Calculated properties

Formula & Symmetry & Theory & Result \\
\hline
SrAgGa$_2$Si & Imm2 & r2SCAN meta-GGA & mean Bader effective charge Q$_B$ of Sr 1.37 e; mean Bader effective charge Q$_B$ of Ag -0.46 e; mean Bader effective charge Q$_B$ of Ga -0.15 e; mean Bader effective charge Q$_B$ of Si -0.61 e \\
BaU$_2$S$_5$ & P2$_1$/c & r2SCAN meta-GGA & mean Bader effective charge Q$_B$ of Ba 1.48 e; mean Bader effective charge Q$_B$ of U 2.14 e; mean Bader effective charge Q$_B$ of S -1.15 e \\
Sn$_5$O(PO$_4$)$_6$ & R-3 & r2SCAN meta-GGA & mean Bader effective charge Q$_B$ of Sn 2.73 e; mean Bader effective charge Q$_B$ of P 3.91 e; mean Bader effective charge Q$_B$ of O -1.48 e \\
AgAu$_5$Zn$_2$ & Immm & r2SCAN meta-GGA & mean Bader effective charge Q$_B$ of Ag 0.17 e; mean Bader effective charge Q$_B$ of Au -0.26 e; mean Bader effective charge Q$_B$ of Zn 0.56 e \\
Ni8IrPt2 & P-1 & r2SCAN meta-GGA & mean Bader effective charge Q$_B$ of Ni 0.21 e; mean Bader effective charge Q$_B$ of Ir -0.42 e; mean Bader effective charge Q$_B$ of Pt -0.62 e \\
CaPt$_2$B$_2$C & I4/mmm & r2SCAN meta-GGA & mean Bader effective charge Q$_B$ of Ca 1.49 e; mean Bader effective charge Q$_B$ of Pt -0.57 e; mean Bader effective charge Q$_B$ of B 1.04 e; mean Bader effective charge Q$_B$ of C -2.43 e \\
orthorhombic MnCoSi & - & r2SCAN meta-GGA & mean Bader effective charge Q$_B$ of Mn 0.72 e; mean Bader effective charge Q$_B$ of Co -0.70 e; mean Bader effective charge Q$_B$ of Si -0.02 e \\
Cs$_5$SiAs$_3$ & Pnma & r2SCAN+rVV10 & mean Bader effective charge Q$_B$ of Cs 0.69 e; mean Bader effective charge Q$_B$ of Si 1.02 e; mean Bader effective charge Q$_B$ of As -1.50 e \\
cobalt distannide & C2/m & r2SCAN meta-GGA & mean Bader effective charge Q$_B$ of Co -0.46 e; mean Bader effective charge Q$_B$ of Sn 0.23 e \\
Ir4SiP & P4/mmm & r2SCAN meta-GGA & mean Bader effective charge Q$_B$ of Ir -0.55 e; mean Bader effective charge Q$_B$ of Si 1.90 e; mean Bader effective charge Q$_B$ of P 0.31 e \\
calcite-type strontium carbonate & R-3c & r2SCAN meta-GGA & mean Bader effective charge Q$_B$ of Sr 1.70 e; mean Bader effective charge Q$_B$ of C 2.36 e; mean Bader effective charge Q$_B$ of O -1.35 e \\
MgNi$_6$In$_6$ & Immm & r2SCAN meta-GGA & mean Bader effective charge Q$_B$ of Mg 1.59 e; mean Bader effective charge Q$_B$ of Ni -0.38 e; mean Bader effective charge Q$_B$ of In 0.11 e \\
LaPt$_3$B & P4mm & r2SCAN meta-GGA & mean Bader effective charge Q$_B$ of La 1.70 e; mean Bader effective charge Q$_B$ of Pt -0.67 e; mean Bader effective charge Q$_B$ of B 0.30 e \\
Cs2VAt5 & Fmm2 & r2SCAN+rVV10 & mean Bader effective charge Q$_B$ of Cs 0.81 e; mean Bader effective charge Q$_B$ of V 1.25 e; mean Bader effective charge Q$_B$ of At -0.58 e \\
Ba$_2$Au$_2$Al$_6$Ge$_3$ & I4mm & r2SCAN meta-GGA & mean Bader effective charge Q$_B$ of Ba 1.28 e; mean Bader effective charge Q$_B$ of Au -3.06 e; mean Bader effective charge Q$_B$ of Al 1.65 e; mean Bader effective charge Q$_B$ of Ge -2.12 e \\
Na$_3$CrPu$_2$Se$_6$ & C2/m & r2SCAN meta-GGA & mean Bader effective charge Q$_B$ of Na 0.86 e; mean Bader effective charge Q$_B$ of Cr 1.30 e; mean Bader effective charge Q$_B$ of Pu 1.73 e; mean Bader effective charge Q$_B$ of Se -1.22 e \\
nickel(II) telluride & R3m & r2SCAN meta-GGA & mean Bader effective charge Q$_B$ of Ni 0.09 e; mean Bader effective charge Q$_B$ of Te -0.09 e \\
ScZr$_4$ & I4/m & r2SCAN meta-GGA & mean Bader effective charge Q$_B$ of Sc 1.16 e; mean Bader effective charge Q$_B$ of Zr -0.28 e \\
ZnGa$_2$Te$_2$Se$_2$ & C2 & r2SCAN+rVV10 & mean Bader effective charge Q$_B$ of Zn 0.69 e; mean Bader effective charge Q$_B$ of Ga 0.88 e; mean Bader effective charge Q$_B$ of Te -0.47 e; mean Bader effective charge Q$_B$ of Se -0.75 e \\
V$_2$NiPt$_5$ & Pbam & r2SCAN meta-GGA & mean Bader effective charge Q$_B$ of V 1.37 e; mean Bader effective charge Q$_B$ of Ni 0.19 e; mean Bader effective charge Q$_B$ of Pt -0.59 e \\
Ni$_9$SnGe$_2$ & P4/mmm & r2SCAN meta-GGA & mean Bader effective charge Q$_B$ of Ni -0.11 e; mean Bader effective charge Q$_B$ of Sn 0.60 e; mean Bader effective charge Q$_B$ of Ge 0.21 e \\
YSc$_4$Zr & Amm2 & r2SCAN meta-GGA & mean Bader effective charge Q$_B$ of Y -0.10 e; mean Bader effective charge Q$_B$ of Sc 0.65 e; mean Bader effective charge Q$_B$ of Zr -2.14 e \\
CaAu(SeO3)2 & C2/c & r2SCAN meta-GGA & mean Bader effective charge Q$_B$ of Ca 1.68 e; mean Bader effective charge Q$_B$ of Au 0.88 e; mean Bader effective charge Q$_B$ of Se 2.03 e; mean Bader effective charge Q$_B$ of O -1.10 e \\
FeMoCl$_6$ & P-31c & r2SCAN+U+rVV10 & mean Bader effective charge Q$_B$ of Fe 1.67 e; mean Bader effective charge Q$_B$ of Mo 1.75 e; mean Bader effective charge Q$_B$ of Cl -0.57 e \\
ZrSCl3 & P2/c & r2SCAN+rVV10 & mean Bader effective charge Q$_B$ of Zr 2.29 e; mean Bader effective charge Q$_B$ of S -0.42 e; mean Bader effective charge Q$_B$ of Cl -0.62 e \\
Ag$_{14}$ZnSi & Amm2 & r2SCAN meta-GGA & mean Bader effective charge Q$_B$ of Ag -0.02 e; mean Bader effective charge Q$_B$ of Zn 0.33 e; mean Bader effective charge Q$_B$ of Si -0.03 e \\
W$_2$AlSi$_3$ & P4mm & r2SCAN meta-GGA & mean Bader effective charge Q$_B$ of W -0.50 e; mean Bader effective charge Q$_B$ of Al 1.92 e; mean Bader effective charge Q$_B$ of Si -0.30 e \\
Ag$_3$In(PO$_4$)$_2$ & C2/m & r2SCAN meta-GGA & mean Bader effective charge Q$_B$ of Ag 0.71 e; mean Bader effective charge Q$_B$ of In 2.13 e; mean Bader effective charge Q$_B$ of P 3.86 e; mean Bader effective charge Q$_B$ of O -1.50 e \\
ZrTiW4 & F-43m & r2SCAN meta-GGA & mean Bader effective charge Q$_B$ of Zr 1.55 e; mean Bader effective charge Q$_B$ of Ti 1.41 e; mean Bader effective charge Q$_B$ of W -0.74 e \\
Ba$_2$Ga$_3$Al$_4$Si & P-4m2 & r2SCAN meta-GGA & mean Bader effective charge Q$_B$ of Ba 1.19 e; mean Bader effective charge Q$_B$ of Ga -1.45 e; mean Bader effective charge Q$_B$ of Al 0.90 e; mean Bader effective charge Q$_B$ of Si -1.60 e \\
CaGaGe$_3$ & P2$_1$/m & r2SCAN meta-GGA & mean Bader effective charge Q$_B$ of Ca 1.40 e; mean Bader effective charge Q$_B$ of Ga 0.28 e; mean Bader effective charge Q$_B$ of Ge -0.56 e \\
NiRuSi2 & P21 & r2SCAN meta-GGA & mean Bader effective charge Q$_B$ of Ni -0.26 e; mean Bader effective charge Q$_B$ of Ru -0.93 e; mean Bader effective charge Q$_B$ of Si 0.59 e \\